{"compound": "EuGe2-type CaSi₂", "space_group": "P3̄m1", "method": "phonons alone in r2SCAN, at 300 K", "electron mean free path λ at 300 K (r2SCAN, with any SOC correction) [nm]": 19.0, "phonon contribution to the electrical resistivity at 300 K at the r2SCAN level, with any spin-orbit coupling (SOC) correction included [μΩ cm]": 23.41}
{"compound": "CdTi₂C MAX phase", "method": "phonons alone in r2SCAN, at 300 K", "electron mean free path λ at 300 K (r2SCAN, with any SOC correction) [nm]": 9.5, "phonon contribution to the electrical resistivity at 300 K at the r2SCAN level, with any spin-orbit coupling (SOC) correction included [μΩ cm]": 16.19}
{"compound": "niobium telluride NbTe₃", "space_group": "Cmcm", "method": "the Boltzmann equation for a metal (on r2SCAN's electron-phonon coupling, with PBEsol's spin-orbit correction)", "electron mean free path λ at 300 K (r2SCAN, with any SOC correction) [nm]": 4.4, "phonon contribution to the electrical resistivity at 300 K at the r2SCAN level, with any spin-orbit coupling (SOC) correction included [μΩ cm]": 67.06, "line resistivity at 8 nm linewidth and 300 K (square cross-section, r2SCAN with any spin-orbit coupling correction) [μΩ cm]": 38.3, "Drude momentum relaxation time of electrons at 300 K in r2SCAN, with any spin-orbit coupling correction included [fs]": 9.1, "ratio of the largest to the smallest principal resistivity": 13.73, "ρph(300 K) along the most conductive axis [μΩ cm]": 31.13}
{"compound": "Sc₈C₃N", "space_group": "R3̄m", "method": "phonons alone in r2SCAN, at 300 K", "electron mean free path λ at 300 K (r2SCAN, with any SOC correction) [nm]": 9.7, "phonon contribution to the electrical resistivity at 300 K at the r2SCAN level, with any spin-orbit coupling (SOC) correction included [μΩ cm]": 30.00}
{"compound": "niobium beryllium carbide Nb₃BeC", "space_group": "Cmcm", "method": "phonons alone in r2SCAN, at 300 K", "electron mean free path λ at 300 K (r2SCAN, with any SOC correction) [nm]": 5.2, "phonon contribution to the electrical resistivity at 300 K [μΩ cm]": 28.52}
{"compound": "HfIr2Zn", "space_group": "Fm-3m", "method": "the Boltzmann equation for a metal (on r2SCAN's electron-phonon coupling, with PBEsol's spin-orbit correction)", "electron mean free path λ at 300 K (r2SCAN, with any SOC correction) [nm]": 67.1, "phonon contribution to the electrical resistivity at 300 K [μΩ cm]": 9.87, "line resistivity at 8 nm linewidth and 300 K (square cross-section, r2SCAN with any spin-orbit coupling correction) [μΩ cm]": 84.6, "Drude momentum relaxation time of electrons at 300 K in r2SCAN, with any spin-orbit coupling correction included [fs]": 91.7, "ratio of worst-direction to best-direction resistivity in r2SCAN, after any SOC correction": 1.00, "electrical resistivity due to phonon scattering at 300 K in the direction of highest conductivity (r²SCAN plus any spin-orbit coupling correction) [μΩ cm]": 9.87}
{"compound": "PbSc3N2", "space_group": "P63/mmc", "method": "the Boltzmann equation for a metal (on r2SCAN's electron-phonon coupling, with PBEsol's spin-orbit correction)", "electron mean free path λ at 300 K (r2SCAN, with any SOC correction) [nm]": 15.0, "phonon contribution to the electrical resistivity at 300 K [μΩ cm]": 16.17, "line resistivity at 8 nm linewidth and 300 K (square cross-section, r2SCAN with any spin-orbit coupling correction) [μΩ cm]": 24.8, "Drude momentum relaxation time of electrons at 300 K in r2SCAN, with any spin-orbit coupling correction included [fs]": 24.9, "ratio of worst-direction to best-direction resistivity in r2SCAN, after any SOC correction": 9.64, "electrical resistivity due to phonon scattering at 300 K in the direction of highest conductivity (r²SCAN plus any spin-orbit coupling correction) [μΩ cm]": 11.34}
{"compound": "YPt7Si2", "space_group": "I4/mmm", "method": "the Boltzmann equation for a metal (on r2SCAN's electron-phonon coupling, with PBEsol's spin-orbit correction)", "electron mean free path λ at 300 K (r2SCAN, with any SOC correction) [nm]": 20.1, "phonon contribution to the electrical resistivity at 300 K at the r2SCAN level, with any spin-orbit coupling (SOC) correction included [μΩ cm]": 12.14, "line resistivity at 8 nm linewidth and 300 K (square cross-section, r2SCAN with any spin-orbit coupling correction) [μΩ cm]": 30.9, "electron mean free time in the Drude model at 300 K [fs]": 26.4, "ratio of worst-direction to best-direction resistivity in r2SCAN, after any SOC correction": 1.72, "electrical resistivity due to phonon scattering at 300 K in the direction of highest conductivity (r²SCAN plus any spin-orbit coupling correction) [μΩ cm]": 10.45}
{"compound": "GaTi3N2", "space_group": "P63/mmc", "method": "phonons alone in r2SCAN, at 300 K", "electron mean free path λ at 300 K (r2SCAN, with any SOC correction) [nm]": 2.8, "phonon contribution to the electrical resistivity at 300 K at the r2SCAN level, with any spin-orbit coupling (SOC) correction included [μΩ cm]": 76.56}
{"compound": "Th₃C₂Br", "space_group": "P6₃/mmc", "method": "the Boltzmann equation for a metal (on r2SCAN's electron-phonon coupling, with PBEsol's spin-orbit correction)", "electron mean free path λ at 300 K (r2SCAN, with any SOC correction) [nm]": 2.2, "phonon contribution to the electrical resistivity at 300 K at the r2SCAN level, with any spin-orbit coupling (SOC) correction included [μΩ cm]": 136.85, "line resistivity at 8 nm linewidth and 300 K (square cross-section, r2SCAN with any spin-orbit coupling correction) [μΩ cm]": 110.6, "electron mean free time in the Drude model at 300 K [fs]": 5.87, "ratio of worst-direction to best-direction resistivity in r2SCAN, after any SOC correction": 10.77, "electrical resistivity due to phonon scattering at 300 K in the direction of highest conductivity (r²SCAN plus any spin-orbit coupling correction) [μΩ cm]": 95.47}
{"compound": "intermetallic W₆Mo", "space_group": "R3̄", "method": "the Boltzmann equation for a metal (on r2SCAN's electron-phonon coupling, with PBEsol's spin-orbit correction)", "electron mean free path λ at 300 K (r2SCAN, with any SOC correction) [nm]": 17.7, "phonon contribution to the electrical resistivity at 300 K at the r2SCAN level, with any spin-orbit coupling (SOC) correction included [μΩ cm]": 6.47, "line resistivity at 8 nm linewidth and 300 K (square cross-section, r2SCAN with any spin-orbit coupling correction) [μΩ cm]": 13.2, "electron mean free time in the Drude model at 300 K [fs]": 19.0, "ratio of worst-direction to best-direction resistivity in r2SCAN, after any SOC correction": 1.12, "electrical resistivity due to phonon scattering at 300 K in the direction of highest conductivity (r²SCAN plus any spin-orbit coupling correction) [μΩ cm]": 6.00}
{"compound": "hafnium niobium nitride Hf₄NbN₄", "space_group": "I4/m", "method": "the Boltzmann equation for a metal (on r2SCAN's electron-phonon coupling, with PBEsol's spin-orbit correction)", "electron mean free path λ at 300 K (r2SCAN, with any SOC correction) [nm]": 5.1, "phonon contribution to the electrical resistivity at 300 K [μΩ cm]": 39.83, "line resistivity at 8 nm linewidth and 300 K (square cross-section, r2SCAN with any spin-orbit coupling correction) [μΩ cm]": 49.1, "Drude momentum relaxation time of electrons at 300 K in r2SCAN, with any spin-orbit coupling correction included [fs]": 8.8, "ratio of worst-direction to best-direction resistivity in r2SCAN, after any SOC correction": 2.22, "electrical resistivity due to phonon scattering at 300 K in the direction of highest conductivity (r²SCAN plus any spin-orbit coupling correction) [μΩ cm]": 32.53}